First-principles data

- Ag2I4Te [C2/m, #12]: r2SCAN+rVV10 net magnetization 0.00 μ_B/atom
- Ce2O6Th [Immm, #71]: r²SCAN net magnetization 0.00 μ_B/atom
- Cl10MgO6P4 [P-1, #2]: r2SCAN+rVV10 net magnetization 0.00 μ_B/atom
- FeSi-type CrSi: GGA-PBEsol net magnetization 0.00 μ_B/atom
- α-SnTe: r2SCAN+rVV10 net magnetization 0.00 μ_B/atom
- Hf2N4Zr [Pnma, #62]: HSE net magnetization 0.00 μ_B/atom
- corundum-type Lu2S3: HSE net magnetization 0.00 μ_B/atom
- Na3Ca2Cl7 [Cmc21]: r²SCAN net magnetization 0.00 μ_B/atom